Computed values

indium iodide InI (Cmcm), (010)-oriented surface, 18.6-Å-thick slab by SCAN -> ionization potential (IP) 4.98 eV